DFT results

[DFT-LDA] NbMoCr₂Al₂C₂ (P3m1): average volume per atom = 12.1 A^3/atom
[PBE+D3] 2H-stannic sulfide (P3̄m1): average volume per atom = 23.3 A^3/atom